Relaxed structures from a DFT study of NH3 adsorbed on Mo(321) precovered with 9.0 CO per nm²

They can include metastable forms and reference structures, such as a clean host or a free molecule. Learned potentials proposed many of the starting structures, and made any amorphous part.

A slab (C10H3Mo66NO10), relaxed in rev-vdW-DF2 with the first 30 atoms held:
90
Lattice="9.9571 0 0 -1.9914 11.1768 0 0 0 25" pbc="T T F"
Mo 0 0 6
Mo 7.966 1.863 6
Mo 5.974 3.726 6
Mo 3.983 5.588 6
Mo 1.991 7.451 6
Mo 0 9.314 6
Mo 2.987 0.532 6.841
Mo 0.996 2.395 6.841
Mo 8.961 4.258 6.841
Mo 6.97 6.121 6.841
Mo 4.978 7.983 6.841
Mo 2.987 9.846 6.841
Mo 5.974 1.065 7.683
Mo 3.983 2.927 7.683
Mo 1.991 4.79 7.683
Mo 0 6.653 7.683
Mo 7.966 8.516 7.683
Mo 5.974 10.379 7.683
Mo 8.961 1.597 8.525
Mo 6.97 3.46 8.525
Mo 4.978 5.322 8.525
Mo 2.987 7.185 8.525
Mo 0.996 9.048 8.525
Mo -0.996 10.911 8.525
Mo 3.983 0.266 9.366
Mo 1.991 2.129 9.366
Mo 0 3.992 9.366
Mo 7.966 5.854 9.366
Mo 5.974 7.717 9.366
Mo 3.983 9.58 9.366
Mo 6.983 0.786 10.197
Mo 4.984 2.655 10.194
Mo 2.991 4.53 10.198
Mo 0.987 6.383 10.194
Mo -1.003 8.235 10.167
Mo 6.985 10.108 10.194
Mo 8.016 3.194 11.048
Mo 3.981 6.91 11.02
Mo 2.001 8.77 11.02
Mo 0.039 1.324 11.061
Mo 6.016 5.041 11.078
Mo 0.034 10.657 11.061
Mo 3.023 1.857 11.894
Mo 1.043 3.71 11.919
Mo -0.965 5.574 11.918
Mo 6.984 7.423 11.863
Mo 4.992 9.275 11.925
Mo 3.024 11.137 11.911
Mo 8.053 0.434 12.673
Mo 6.083 2.313 12.698
Mo 4.054 4.194 12.734
Mo 2.007 6.093 12.719
Mo 0.024 7.994 12.702
Mo 8.025 9.733 12.705
Mo 6.92 4.778 13.632
Mo 4.886 6.652 13.614
Mo 1.046 10.377 13.607
Mo 0.99 1.023 13.662
Mo 8.942 2.965 13.666
Mo 2.962 8.519 13.674
Mo 7.804 7.172 14.245
Mo 4.023 1.675 14.342
C 7.434 1.667 14.389
C 5.243 3.425 14.418
Mo 1.929 3.754 14.384
C 3.332 5.497 14.428
C 1.182 7.541 14.444
Mo 6.032 9.24 14.413
Mo -0.137 5.705 14.532
C 7.521 10.898 14.475
Mo 3.987 11.171 14.488
C 5.792 7.138 15.269
C 0.95 2.005 15.369
C 8.799 3.924 15.379
O 5.901 4.029 15.354
C 3.223 9.339 15.45
C 0.591 10.858 15.507
O 7.043 1.353 15.587
O 2.929 5.098 15.595
O 0.869 7.122 15.632
O 7.038 10.599 15.623
O 6.513 7.718 16.125
O 1.181 2.623 16.383
O 8.973 4.547 16.402
O 3.47 10.043 16.414
N 4.049 2.176 16.55
O 0.407 10.873 16.668
H 3.779 3.146 16.753
H 5.027 2.078 16.854
H 3.463 1.553 17.121

A slab (C10H3Mo66NO10), relaxed in rev-vdW-DF2 with the first 30 atoms held:
90
Lattice="9.9571 0 0 -1.9914 11.1768 0 0 0 25" pbc="T T F"
Mo 0 0 6
Mo 7.966 1.863 6
Mo 5.974 3.726 6
Mo 3.983 5.588 6
Mo 1.991 7.451 6
Mo 0 9.314 6
Mo 2.987 0.532 6.841
Mo 0.996 2.395 6.841
Mo 8.961 4.258 6.841
Mo 6.97 6.121 6.841
Mo 4.978 7.983 6.841
Mo 2.987 9.846 6.841
Mo 5.974 1.065 7.683
Mo 3.983 2.927 7.683
Mo 1.991 4.79 7.683
Mo 0 6.653 7.683
Mo 7.966 8.516 7.683
Mo 5.974 10.379 7.683
Mo 8.961 1.597 8.525
Mo 6.97 3.46 8.525
Mo 4.978 5.322 8.525
Mo 2.987 7.185 8.525
Mo 0.996 9.048 8.525
Mo -0.996 10.911 8.525
Mo 3.983 0.266 9.366
Mo 1.991 2.129 9.366
Mo 0 3.992 9.366
Mo 7.966 5.854 9.366
Mo 5.974 7.717 9.366
Mo 3.983 9.58 9.366
Mo 6.983 0.801 10.193
Mo 4.972 2.651 10.215
Mo 2.981 4.515 10.183
Mo 0.995 6.392 10.222
Mo -0.987 8.24 10.179
Mo 6.978 10.105 10.196
Mo 7.991 3.18 11.028
Mo 2.011 8.77 11.03
Mo 0.031 10.647 10.997
Mo 0.042 1.329 11.083
Mo 6.005 5.018 11.069
Mo 4.009 6.909 11.078
Mo 3.013 1.87 11.916
Mo 1.002 3.728 11.902
Mo -0.975 5.591 11.923
Mo 6.955 7.448 11.871
Mo 5.002 9.306 11.909
Mo 3.024 11.136 11.904
Mo 8.04 0.43 12.694
Mo 6.005 2.299 12.735
Mo 3.976 4.259 12.749
Mo 2.05 5.998 12.706
Mo 0.086 7.986 12.734
Mo 8.084 9.707 12.69
Mo 0.942 0.982 13.508
Mo 6.913 4.716 13.549
Mo 4.965 6.643 13.506
Mo 1.064 10.452 13.505
Mo 8.886 2.959 13.666
Mo 3.032 8.432 13.671
Mo 7.753 7.165 14.344
C 7.397 1.648 14.436
Mo 1.829 3.374 14.427
C 5.231 3.719 14.421
C 1.362 7.287 14.395
C 7.442 10.887 14.411
Mo 3.921 1.885 14.487
Mo -0.117 5.661 14.528
Mo 5.902 9.268 14.461
Mo 3.873 11.112 14.464
C 1.684 10.941 15.282
C 9.09 3.782 15.441
C 3.924 8.701 15.404
O 6.998 1.28 15.588
O 4.979 3.28 15.623
C 6.337 6.448 15.591
O 1.057 6.91 15.622
O 7.027 10.594 15.593
C 1.442 1.975 15.834
C -1.438 8.208 15.928
O 4.381 0.344 16.156
H 2.381 5.569 16.203
N 2.473 4.549 16.287
H 3.47 4.325 16.436
O -0.707 4.5 16.417
O 5.569 6.099 16.422
O 4.675 8.936 16.351
O 1.259 1.324 16.788
O -1.012 8.742 16.854
H 1.96 4.278 17.132

A slab (C10H3Mo66NO10), relaxed in rev-vdW-DF2 with the first 30 atoms held:
90
Lattice="9.9571 0 0 -1.9914 11.1768 0 0 0 25" pbc="T T F"
Mo 0 0 6
Mo 7.966 1.863 6
Mo 5.974 3.726 6
Mo 3.983 5.588 6
Mo 1.991 7.451 6
Mo 0 9.314 6
Mo 2.987 0.532 6.841
Mo 0.996 2.395 6.841
Mo 8.961 4.258 6.841
Mo 6.97 6.121 6.841
Mo 4.978 7.983 6.841
Mo 2.987 9.846 6.841
Mo 5.974 1.065 7.683
Mo 3.983 2.927 7.683
Mo 1.991 4.79 7.683
Mo 0 6.653 7.683
Mo 7.966 8.516 7.683
Mo 5.974 10.379 7.683
Mo 8.961 1.597 8.525
Mo 6.97 3.46 8.525
Mo 4.978 5.322 8.525
Mo 2.987 7.185 8.525
Mo 0.996 9.048 8.525
Mo -0.996 10.911 8.525
Mo 3.983 0.266 9.366
Mo 1.991 2.129 9.366
Mo 0 3.992 9.366
Mo 7.966 5.854 9.366
Mo 5.974 7.717 9.366
Mo 3.983 9.58 9.366
Mo 6.984 0.789 10.196
Mo 4.99 2.642 10.206
Mo 2.989 4.52 10.211
Mo 1 6.385 10.188
Mo -1.008 8.241 10.156
Mo 6.979 10.112 10.173
Mo 8.025 3.187 11.05
Mo 1.998 8.772 11.005
Mo 0.025 10.668 11.049
Mo 0.032 1.325 11.069
Mo 6.031 5.035 11.067
Mo 4.015 6.901 11.085
Mo 3.014 1.847 11.924
Mo 1.047 3.715 11.934
Mo -0.954 5.572 11.905
Mo 6.982 7.439 11.866
Mo 4.996 9.294 11.893
Mo 2.997 11.131 11.927
Mo 7.977 0.435 12.692
Mo 6.08 2.331 12.686
Mo 2.009 6.112 12.72
Mo 0.021 8.011 12.652
Mo 7.998 9.772 12.677
Mo 4.065 4.172 12.75
Mo 4.892 6.641 13.52
Mo 6.929 4.788 13.622
Mo 1.027 10.342 13.615
Mo 1.023 1.021 13.675
Mo 8.955 2.934 13.687
Mo 2.971 8.522 13.661
Mo 7.732 7.179 14.262
Mo 4.117 1.664 14.376
Mo 1.92 3.769 14.41
C 3.33 5.446 14.383
C 1.132 7.648 14.418
Mo 5.897 9.126 14.422
C 7.632 1.564 14.526
C 5.305 3.387 14.465
Mo -0.098 5.677 14.479
Mo 4.003 11.147 14.495
C 7.792 10.622 14.574
C 3.789 9.033 15.338
C 0.99 1.973 15.398
C 8.814 3.942 15.374
O 5.918 4.072 15.368
O 2.957 5.125 15.59
O 0.77 7.181 15.581
C 0.824 10.822 15.562
O 7.13 1.299 15.665
O 7.285 10.315 15.666
C 6.481 7.041 15.856
O 4.469 9.668 16.191
O 1.212 2.611 16.402
O 8.99 4.563 16.396
N 4.077 2.231 16.572
H 3.809 3.211 16.732
O 0.698 10.838 16.731
O 5.875 6.882 16.845
H 5.044 2.144 16.91
H 3.473 1.633 17.15

A slab (C10H3Mo66NO10), relaxed in rev-vdW-DF2 with the first 30 atoms held:
90
Lattice="9.9571 0 0 -1.9914 11.1768 0 0 0 25" pbc="T T F"
Mo 0 0 6
Mo 7.966 1.863 6
Mo 5.974 3.726 6
Mo 3.983 5.588 6
Mo 1.991 7.451 6
Mo 0 9.314 6
Mo 2.987 0.532 6.841
Mo 0.996 2.395 6.841
Mo 8.961 4.258 6.841
Mo 6.97 6.121 6.841
Mo 4.978 7.983 6.841
Mo 2.987 9.846 6.841
Mo 5.974 1.065 7.683
Mo 3.983 2.927 7.683
Mo 1.991 4.79 7.683
Mo 0 6.653 7.683
Mo 7.966 8.516 7.683
Mo 5.974 10.379 7.683
Mo 8.961 1.597 8.525
Mo 6.97 3.46 8.525
Mo 4.978 5.322 8.525
Mo 2.987 7.185 8.525
Mo 0.996 9.048 8.525
Mo -0.996 10.911 8.525
Mo 3.983 0.266 9.366
Mo 1.991 2.129 9.366
Mo 0 3.992 9.366
Mo 7.966 5.854 9.366
Mo 5.974 7.717 9.366
Mo 3.983 9.58 9.366
Mo 6.973 0.785 10.183
Mo 4.963 2.678 10.204
Mo 2.976 4.538 10.2
Mo 0.994 6.375 10.188
Mo -0.976 8.244 10.199
Mo 6.991 10.079 10.198
Mo 7.982 3.195 11.01
Mo 5.974 5.053 11.034
Mo 3.999 6.905 11.017
Mo 0.043 10.632 11.048
Mo 0.058 1.318 11.067
Mo 2.029 8.776 11.111
Mo 4.999 0.02 11.878
Mo 3.051 1.854 11.899
Mo 1.03 3.711 11.861
Mo -0.969 5.547 11.912
Mo 6.984 7.401 11.938
Mo 4.986 9.291 11.927
Mo 8.026 0.484 12.632
Mo 6.053 2.343 12.689
Mo -0.006 7.891 12.696
Mo 7.97 9.764 12.744
Mo 4.006 4.247 12.76
Mo 2.048 6.1 12.838
Mo 3.023 8.54 13.498
Mo 1.02 1.068 13.555
Mo 8.947 2.838 13.619
Mo 5.056 6.741 13.575
Mo 6.916 4.73 13.651
Mo 1.009 10.355 13.674
Mo 1.914 3.421 14.307
Mo -0.158 5.267 14.29
C 7.347 1.701 14.44
C 5.247 3.676 14.438
Mo 4.007 11.022 14.366
Mo 3.929 1.873 14.488
Mo 6.041 9.338 14.471
Mo 7.921 7.339 14.586
C -0.2 8.859 14.577
C 7.66 10.989 14.586
C 1.92 6.637 14.775
C 7.807 5.226 15.314
C 5.704 7.312 15.322
C 3.029 0.069 15.426
C -0.23 2.818 15.501
O 6.94 1.308 15.584
O 4.959 3.241 15.633
O -0.719 8.595 15.687
O 7.1 10.746 15.681
O 1.872 6.897 15.937
C 3.696 9.776 15.937
O 8.611 5.741 16.151
O 6.429 7.916 16.18
O 3.208 0.773 16.399
N 2.375 4.062 16.451
H 3.397 4.132 16.562
O -0.132 2.649 16.668
H 1.967 4.957 16.748
O 3.547 9.183 16.928
H 2.04 3.34 17.099

A slab (C10H3Mo66NO10), relaxed in rev-vdW-DF2 with the first 30 atoms held:
90
Lattice="9.9571 0 0 -1.9914 11.1768 0 0 0 25" pbc="T T F"
Mo 0 0 6
Mo 7.966 1.863 6
Mo 5.974 3.726 6
Mo 3.983 5.588 6
Mo 1.991 7.451 6
Mo 0 9.314 6
Mo 2.987 0.532 6.841
Mo 0.996 2.395 6.841
Mo 8.961 4.258 6.841
Mo 6.97 6.121 6.841
Mo 4.978 7.983 6.841
Mo 2.987 9.846 6.841
Mo 5.974 1.065 7.683
Mo 3.983 2.927 7.683
Mo 1.991 4.79 7.683
Mo 0 6.653 7.683
Mo 7.966 8.516 7.683
Mo 5.974 10.379 7.683
Mo 8.961 1.597 8.525
Mo 6.97 3.46 8.525
Mo 4.978 5.322 8.525
Mo 2.987 7.185 8.525
Mo 0.996 9.048 8.525
Mo -0.996 10.911 8.525
Mo 3.983 0.266 9.366
Mo 1.991 2.129 9.366
Mo 0 3.992 9.366
Mo 7.966 5.854 9.366
Mo 5.974 7.717 9.366
Mo 3.983 9.58 9.366
Mo 6.987 0.791 10.193
Mo 4.999 2.639 10.193
Mo 2.989 4.516 10.211
Mo 0.998 6.392 10.185
Mo -1.012 8.253 10.176
Mo 6.977 10.109 10.187
Mo 8.032 3.187 11.049
Mo 1.999 8.771 11.008
Mo 0.021 10.651 11.041
Mo 0.033 1.322 11.072
Mo 6.035 5.041 11.065
Mo 4.015 6.899 11.071
Mo 3.008 1.845 11.933
Mo 1.053 3.726 11.924
Mo -0.948 5.566 11.901
Mo 7 7.436 11.865
Mo 5.005 9.292 11.891
Mo 2.999 11.131 11.918
Mo 7.973 0.447 12.707
Mo 6.069 2.336 12.669
Mo 4.068 4.169 12.739
Mo 2.01 6.112 12.709
Mo 0.017 8.008 12.655
Mo 8.007 9.822 12.821
Mo 4.899 6.632 13.508
Mo 1.083 1.059 13.602
Mo 6.947 4.786 13.605
Mo 1.048 10.356 13.615
Mo 8.973 2.9 13.687
Mo 2.942 8.511 13.675
Mo 7.758 7.154 14.278
Mo 5.832 8.993 14.303
Mo 4.146 1.67 14.385
Mo 1.926 3.79 14.428
C 3.35 5.461 14.384
C 1.136 7.662 14.426
C 5.333 3.377 14.47
Mo -0.082 5.638 14.461
Mo 4.023 11.139 14.491
C 7.701 1.507 14.572
C 7.91 10.236 14.813
C 1.018 1.989 15.34
C 3.811 9.04 15.327
C 8.82 3.915 15.371
O 5.941 4.075 15.362
O 2.975 5.138 15.592
O 0.718 7.18 15.564
C 0.904 10.845 15.564
O 7.154 1.282 15.693
C 6.506 7.03 15.875
O 7.792 10.308 15.991
O 4.5 9.687 16.167
O 1.246 2.624 16.355
O 8.985 4.535 16.393
N 4.101 2.254 16.575
H 3.865 3.244 16.724
O 0.781 10.857 16.734
H 5.059 2.135 16.93
O 5.915 6.872 16.871
H 3.467 1.682 17.148

A slab (C10Mo66O10), relaxed in rev-vdW-DF2 with the first 30 atoms held:
86
Lattice="9.9571 0 0 -1.9914 11.1768 0 0 0 25" pbc="T T F"
Mo 0 0 6
Mo 7.966 1.863 6
Mo 5.974 3.726 6
Mo 3.983 5.588 6
Mo 1.991 7.451 6
Mo 0 9.314 6
Mo 2.987 0.532 6.841
Mo 0.996 2.395 6.841
Mo 8.961 4.258 6.841
Mo 6.97 6.121 6.841
Mo 4.978 7.983 6.841
Mo 2.987 9.846 6.841
Mo 5.974 1.065 7.683
Mo 3.983 2.927 7.683
Mo 1.991 4.79 7.683
Mo 0 6.653 7.683
Mo 7.966 8.516 7.683
Mo 5.974 10.379 7.683
Mo 8.961 1.597 8.525
Mo 6.97 3.46 8.525
Mo 4.978 5.322 8.525
Mo 2.987 7.185 8.525
Mo 0.996 9.048 8.525
Mo -0.996 10.911 8.525
Mo 3.983 0.266 9.366
Mo 1.991 2.129 9.366
Mo 0 3.992 9.366
Mo 7.966 5.854 9.366
Mo 5.974 7.717 9.366
Mo 3.983 9.58 9.366
Mo 6.981 0.794 10.206
Mo 4.988 2.649 10.189
Mo 2.998 4.526 10.206
Mo 0.99 6.377 10.193
Mo -1.004 8.23 10.165
Mo 6.981 10.109 10.195
Mo 3.982 6.917 11.018
Mo 2.001 8.765 11.013
Mo 0.037 1.324 11.064
Mo 8.009 3.185 11.051
Mo 6.018 5.045 11.077
Mo 0.035 10.649 11.063
Mo 3.011 1.85 11.886
Mo 1.036 3.708 11.919
Mo -0.968 5.565 11.926
Mo 6.984 7.423 11.859
Mo 4.995 9.278 11.911
Mo 3.01 11.147 11.938
Mo 8.035 0.429 12.688
Mo 6.06 2.371 12.718
Mo 4.031 4.198 12.685
Mo 2.015 6.098 12.718
Mo 0.03 7.982 12.695
Mo 8.019 9.716 12.693
Mo 6.92 4.777 13.614
Mo 4.905 6.62 13.603
Mo 1.025 10.324 13.602
Mo 0.964 1.009 13.661
Mo 8.957 2.986 13.671
Mo 2.996 8.537 13.661
Mo 7.816 7.157 14.244
Mo 3.937 1.704 14.271
C 7.437 1.673 14.387
Mo 1.995 3.73 14.396
C 3.342 5.505 14.427
Mo 5.999 9.228 14.421
Mo 5.981 0.022 14.5
Mo -0.114 5.735 14.545
C 1.206 7.6 14.453
C 7.503 10.87 14.46
C 5.178 3.239 14.748
C 5.81 7.104 15.266
C 0.927 2.002 15.37
C 8.831 3.95 15.383
O 5.885 3.993 15.435
C 3.404 9.282 15.45
C 0.873 11.113 15.455
O 7.08 1.343 15.588
O 2.921 5.132 15.588
O 0.885 7.169 15.633
O 7.04 10.555 15.614
O 6.526 7.668 16.131
O 1.202 2.621 16.366
O 9.015 4.577 16.402
O 3.665 9.948 16.431
O 2.953 0.274 16.584
